First-principles data

BiSbSe3 [No. 31], Pb on the Bi site (PbBi) (5-fold site), 1 in 8 | DFT (LDA) | theoretical widest band gap in the vicinity of the Fermi level 0.649 eV | theoretical energy of the lowest unoccupied state relative to the highest occupied state 0.000 eV
Hf3S4SeTe [No. 8], Bi on the Se site (BiSe), 1 in 4 | rVV10 | N(E) within ~0.4 eV of E_F 0.226 states/eV per atom
HfAg, (001) film, about 13 Å thick | PBEsol+SOC | workfunction 4.26 eV
Si3Te4 [No. 12] | MS2 | N(E) within ~0.4 eV of E_F 0.323 states/eV per atom
LaPdGeN (100) surface [No. 129], 7.9 Å film | DFT-r2SCAN | workfunction 2.82 eV
manganese aluminum (MnAl) [No. 141], (101) slab, 6.6 Å film | DFT-PBEsol | net magnetic moment μ 1.48 μB/atom
rock salt neptunium monotelluride | DFT-r2SCAN | net magnetic moment μ 2.26 μB/atom
ZrCrB (001) surface [No. 129], 20.1 Å film | DFT-r2SCAN | specific surface energy 1.75 J/m²
ScHfCu [I4mm] | r2SCAN+SOC (remark: doubtful: it includes the strain energy of another functional's geometry) | formation enthalpy -0.09 eV per atom
Sc6Sn2O [P-3m1] | r2SCAN+D3(BJ)-ATM | formation enthalpy -1.19 eV per atom
InGa3Sc2N6 [No. 146] | PET-OMat-S (machine-learned potential) | bulk elastic modulus 140 GPa
CuBiSF2 (100) surface [No. 63], 5.8 Å film | DFT-HSE06 | E_vac − E_VBM 7.05 eV
MgV4GaC2 [P-6m2] | DFT-r2SCAN | N(E) within ~0.4 eV of E_F 0.597 states/eV per atom
W2V2S7Se [Cm], neutral V vacancy (site 1 of 2), 24-atom cell, from the pure elements | BEEF-vdW (remark: doubtful: it includes the strain energy of another functional's geometry) | defect formation energy 4.53 eV
DyH2 [Fm-3m], (110) surface, 3.7 Å film | mBEEF | net magnetic moment μ 1.63 μB/atom
Nb5Se4 [I4/m] | OFR2 | N(E) within ~0.4 eV of E_F 0.552 states/eV per atom
TlSbO3 [No. 148], neutral O monovacancy (VO), 30-atom cell | DFT-r2SCAN | mean outward NN displacement Δr around the defect -0.060 Å | max. displacement of host atoms 0.210 Å
Mg2AlGa3O8 [No. 8] | DFT-r2SCAN | crystal density 4.888 g/cm3 | mean NN distance 1.908 Å | cell length a 10.08 Å | unit-cell edge length b 5.838 Å | c-axis length 5.838 Å | conventional unit-cell parameter β 125.3 degrees
rock salt mercury(II) telluride [No. 225] | DFT-HSE06 | bulk elastic modulus 55 GPa [lab value: HgTe (zincblende, F-43m): bulk modulus = 43 GPa]
Ga4AlP3Sb2 [No. 8], In on the Ga site (InGa) (site 2 of 4), 1 in 12 | r2SCAN+rVV10 | energy of substitution 0.38 eV
Ta2NbAsP2 [No. 38] | DFT-HSE06 | theoretical band gap 0.00 eV
Cu5NiSn2 [Pmm2] | DFT-PBEsol | formation enthalpy -0.06 eV per atom
Cd3S2Se (010) surface [No. 43], 18.8 Å film | HSE12 | E_vac − E_VBM 6.67 eV
diarsenic tritelluride (As2Te3), Cl on the Te site (ClTe) (3-fold site) in a sheet, 16.7% Cl | DFT-r2SCAN (remark: doubtful: the moment doesn't fit the electron count, so bands are partly filled on this k-mesh) | theoretical energy of the lowest unoccupied state relative to the highest occupied state 0.000 eV
CrAlF6 (11-20) surface [No. 148], 12.4 Å film | DFT-r2SCAN | electron affinity (EA) 6.21 eV
Sc2Ag3 [I4/mmm], neutral Sc-on-Ag antisite (next to 6 Ag and 8 Sc), 25-atom cell, Sc-rich | DFT-r2SCAN | defect formation energy 0.62 eV
Mg5AuZn2 [No. 69], neutral Mg-on-Zn antisite defect (MgZn), 32-atom cell, from the pure elements | PET-MAD-S 1.6 (machine-learned potential) | defect formation energy 0.97 eV
rock-salt GaTe [Fm-3m], Bi substituting for Ga, 1 in 27 | SG4 (remark: doubtful) | N(E) within ~0.4 eV of E_F 0.477 states/eV per atom
HfGe2SiO8 [No. 71] | DFT-PBEsol | mean atomic volume 9.8 Å³ per atom
LiSrZnF6 (11-20) surface [No. 149], 7.7 Å film | r2SCAN+D4+SOC | workfunction 8.89 eV
In2Te [C2/m], (010) surface, 10.9 Å film | DFT-HSE06 (remark: doubtful: it includes the strain energy of another functional's geometry) | specific surface energy 0.25 J/m²
GaAl3PAs3 [Amm2], neutral Ga-on-P antisite, 64-atom cell | DFT-r2SCAN | theoretical widest band gap in the vicinity of the Fermi level 0.575 eV | theoretical energy of the lowest unoccupied state relative to the highest occupied state 0.285 eV